Simulation summary

At the SG4 level, the (001) face of Rb₂CdO₂ (space group Pbcn) (6.3 Å thick film) (remark: doubtful: it includes the strain energy of another functional's geometry) shows a specific surface energy of 0.22 J m-2.
According to MACE-MPA-0 (machine-learned potential), the (100) face of Zr₂VN₂ (space group C2/m) (9.0 Å thick film) has a specific surface energy of 2.35 J m-2.
According to r²SCAN, a Si-for-Ga substitution (SiGa) (5-fold site) in Y₃Au₇Ga₄ (space group P1̄) (1 out of 8) has a DOS within ~0.4 eV of E_F of 0.451 states/eV per atom.
At the r²SCAN level, a Sc-for-vanadium substitution (Sc_V) in MgVO₃ (space group Cmcm) (1 out of 8) shows a M_tot per cell of 6 μ_B and a largest local spin magnetic moment μ_spin of 0.776 μ_B.
According to LDA, a Cu-for-Ge substitution (CuGe) in thortveitite-type scandium pyrogermanate (1 out of 8) (remark: doubtful: it includes the strain energy of another functional's geometry) has a substitution energy E_sub of 6.52 eV.
At the rSCAN level, neutral interstitial Se (Seᵢ) in Pd₂AsSe (space group P2₁/c) (32-atom supercell) shows a DOS within ~0.4 eV of E_F of 0.443 states/eV per atom.
According to PBEsol, Ru₂CoCu (space group P6̄m2) (remark: without LO-TO splitting) has a top zone-centre optical mode of 304 1/cm.
According to HSE06, the (112̄0) face of SrAuBi (space group P6₃mc) (4.8 Å thick film) has a calculated band gap of 1.06 eV.
At the r²SCAN level, a neutral Co vacancy (site 3 of 3) in TaMoCo5Al (space group Amm2) (32-atom cell) shows a DOS within ~0.4 eV of E_F of 0.771 states/eV per atom.
At the HSE06 level, a (110)-oriented slab of Ba₂AuP (thickness: approx. 8 Å, indexing: ordered cell, substitution: As for outermost P) shows an electron affinity χ of 2.51 eV.
According to PBEsol, YAu5 (space group F-43m) has a DOS within ~0.4 eV of E_F of 0.469 states/eV per atom.
According to PBEsol, a Ga-for-Ge substitution (GaGe) in Hf₂Ge (space group I4/mcm) (1 out of 8) has a DOS within ~0.4 eV of E_F of 0.511 states/eV per atom.
According to HSE06, the (101) face of RuRh₄Al₅ (space group P4/mmm) (5.8 Å thick film) has a work function of 3.83 eV.
At the HSE06 level, the (110) face of Fr₂TeS₂ (space group Cmc2₁) (19.2 Å thick film) shows an ionisation energy of 4.01 eV.
At the PET-OMat-S (machine-learned potential) level, Ta₅W₄Pt (space group P4/mmm) shows a cell volume per atom of 17.1 A^3/atom.
At the PBEsol level, the (101̄0) face of TaWN (space group P31m) (13.5 Å thick film) shows a work function of 4.28 eV.
According to SevenNet-l3i5 (machine-learned potential), ThNiPb (space group F-43m) has a Hill-averaged shear modulus G_H of 33.41 GPa, a Young's modulus (Voigt–Reuss–Hill average) of 91.08 GPa, an elastic modulus C11 of 197.9 GPa, an elastic modulus C12 of 67.19 GPa, an elastic modulus C44 of 20.58 GPa and a Hill-averaged Poisson ratio of 0.363.
According to LDA, the (100) face of Ag₂ZnSiO₄ (space group I4̄) (7.4 Å thick film) has an ionisation energy of 6.57 eV.
According to LDA, TiMoPd (space group P4/nmm) has a DOS within ~0.4 eV of E_F of 0.686 states/eV per atom.
At the PET-OMat-S (machine-learned potential) level, SrRh₂Sn₂ (space group I4/mmm) shows a Hill-averaged shear modulus G_H of 28.46 GPa, a Young's modulus (Voigt–Reuss–Hill average) of 75.27 GPa, an elastic modulus C11 of 104.3 GPa, an elastic modulus C12 of 54.09 GPa, an elastic modulus C13 of 55.01 GPa and an elastic modulus C33 of 99.73 GPa.
At the PBEsol level, an As-for-P substitution (AsP) (site 8 of 8) in MnP₄ (manganese tetraphosphide) (space group Cc) (1 out of 32) shows a substitution energy E_sub of 0.78 eV.
At the PBEsol level, Ir2CoPt (space group R3m) shows a unit-cell parameter a of 2.691 Å, a c of 25.91 Å, a D_calc of 19.58 g cm⁻³, an average nearest-neighbor distance ⟨d_NN⟩ of 2.602 Å and a separation of the closest pair of atoms of 2.555 Å.
According to r²SCAN, a neutral F vacancy (site 1 of 3) in a sheet of Ge2SnF8 (33-atom cell) has a M_tot per cell of 1 μ_B and a largest local spin magnetic moment μ_spin of 0.201 μ_B.
At the r2SCAN+D3(BJ)-ATM level, the (010) surface of Ga2Al3AsSb4 (space group Cm) (6.4 Å film) shows a specific surface energy of 0.76 J m-2.